First-principles data

C18H10F4 (space group P-1)
functional: r²SCAN+rVV10 shifted to the HSE06 gap
n(589 nm) nearly ⊥ bc: 1.56
refractive index at 589 nm in a direction 6° from the b axis: 1.90
refractive index (589 nm, nearly ⊥ ab plane): 2.23

K5TiCl8 (space group Cmmm)
functional: r²SCAN+U+rVV10 shifted to the HSE06 gap
refractive index na at 589 nm: 1.58
n (E ∥ b, λ = 589 nm): 1.56
c-axis refractive index at 589 nm: 1.59

NaGaCr2O8 (space group C2/m)
functional: r²SCAN shifted to the HSE06 gap
refractive index at 589 nm in a direction 22° from the a axis: 2.12
n (E ∥ b, λ = 589 nm): 2.17
refractive index at 589 nm at 22° to the c axis: 2.18

KNaHfO3 (space group C2/c)
functional: r²SCAN shifted to the HSE06 gap
n(589 nm) nearly ⊥ bc: 1.70
refractive index at 589 nm at 3° to the c axis: 1.76
n (E ∥ b, λ = 589 nm): 1.78

Cs2Ce2SnS6 (space group C2/m)
functional: r²SCAN+rVV10 shifted to the HSE06 gap
refractive index na at 589 nm: 1.38
n (E ∥ b, λ = 589 nm): 1.40
refractive index n for 589 nm light polarised normal to (001): 2.28

MgNiI4 (space group P2/m)
functional: r²SCAN+U+rVV10 shifted to the HSE06 gap
refractive index at 589 nm at 7° to the c axis: 2.25
n (E ∥ b, λ = 589 nm): 2.35
n(589 nm) nearly ⊥ bc: 2.36

Li4MnFeO6 (space group C2)
functional: r²SCAN+U shifted to the HSE06 gap
refractive index at 589 nm at 36° to the c axis: 1.60
n (E ∥ b, λ = 589 nm): 2.08
refractive index at 589 nm in a direction 18° from the a axis: 2.53

Ba3Sb4Se9 (space group P2_1/c)
functional: r²SCAN+rVV10 shifted to the HSE06 gap
refractive index at 589 nm at 8° to the c axis: 3.49
n (E ∥ b, λ = 589 nm): 4.02
n(589 nm) nearly ⊥ bc: 4.82

RbKZn2P2 (space group P-3m1)
functional: r²SCAN+rVV10 shifted to the HSE06 gap
refractive index at 589 nm (E ⊥ c): 3.23
c-axis refractive index at 589 nm: 2.31

LiNpO2(PO4) (space group P-1)
functional: r²SCAN shifted to the HSE06 gap
refractive index at 589 nm in a direction 40° from the a axis: 1.76
refractive index at 589 nm in a direction 35° from the b axis: 1.78
refractive index at 589 nm at 45° to the c axis: 1.81

KFeZrSe3 (space group P2_1/m)
functional: r²SCAN+rVV10 shifted to the HSE06 gap
refractive index at 589 nm in a direction 32° from the a axis: 2.52
refractive index at 589 nm at 54° to the c axis: 3.23
n (E ∥ b, λ = 589 nm): 3.39

PmInSnBr6 (space group P-31c)
functional: r²SCAN+rVV10 shifted to the HSE06 gap
refractive index at 589 nm (E ⊥ c): 2.25
c-axis refractive index at 589 nm: 2.18